monoclinic Rb5H3Cl2 in No. 12 by r2SCAN+D4 (remark: doubtful) → orientationally averaged effective hole mass (harmonic average) 3.413 mₑ
triclinic Si3C2Ge in No. 1, P at the Si position (site 1 of 6), 1 in 12 by DFT (r2SCAN) → density of states N(E) averaged over approximately E_F ± 0.4 eV 0.128 states/eV per atom
tetragonal CuTbSb2 in No. 129, (100) slab, 4.3 Å film by PBEsol+SOC → computed electronic band gap 0.00 eV
tetragonal VY2AsO8 in No. 82 by DFT (r2SCAN) → theoretical density 5.081 g/cm3, mean NN distance 1.822 Å, cell length a 5.020 Å, lattice parameter c 11.20 Å, mean separation ⟨d⟩ between vanadium and its 4 closest neighbors 1.730 Å, mean separation ⟨d⟩ between arsenic and its 4 closest neighbors 1.705 Å
tetragonal SnCu5As in No. 123, neutral missing Cu atom (11-fold site), 28-atom cell by TM → density of states N(E) averaged over approximately E_F ± 0.4 eV 0.310 states/eV per atom
tetragonal Co3Ti2Mg in No. 123 by DFT (r2SCAN) → magnetization M 0.24 μ_B/atom
Co2Ni2Cu in P-3m1 by DFT (r2SCAN) → density of states N(E) averaged over approximately E_F ± 0.4 eV 0.731 states/eV per atom, spin polarisation of the electronic states near the Fermi level -60.66 %, highest spin moment of any atom 1.839 μ_B
monoclinic AgLaCaTe3 in No. 11, (001) slab, 9.5 Å film by DFT (PBEsol) → surface energy per unit area 0.30 J/m2
orthorhombic NiNbTi in No. 46, neutral missing Ni atom, 24-atom cell by hybrid DFT (HSE06) → density of states N(E) averaged over approximately E_F ± 0.4 eV 0.842 states/eV per atom
FeAl6 in Cmcm, Zr substituting for Al (site 2 of 3), 1 in 24 by MS-B86bl → density of states N(E) averaged over approximately E_F ± 0.4 eV 0.353 states/eV per atom
monoclinic SnYLa2N in No. 10 by DFT (r2SCAN) → cell length a 4.825 Å, lattice constant b 5.114 Å, lattice parameter c 5.113 Å
rhombohedral Sn2Ni2Cu3Ag in No. 166, (11-20) slab, 8.6 Å film by DFT (PBEsol) → density of states N(E) averaged over approximately E_F ± 0.2 eV 0.454 states/eV per atom